Calculated properties

In the lab, RhAl (Pm-3m) shows a = 2.981 Å (B2). AM05 gives B2 RhAl an a-axis lattice constant of 2.970 Å.